{"formula": "clean (010)-oriented NiSi surface (Pnma convention, b shorter than a and c)", "case": "I atom (bonded to H, and to Ni of the surface) of intact adsorbed HI, 0.89 nm⁻² coverage", "xc": "PBEsol ΔSCF on r2SCAN+rVV10 geometries", "remark": "not checked against measurements; the thin slab distorts; the surface is metastable, as it has a lower form; at best metastable, as a reacted form is lower", "ΔBE(I 3d5/2) vs. I bonded to H in HI(g) (adsorbate-free surface work function Φ added) [eV]": -2.03}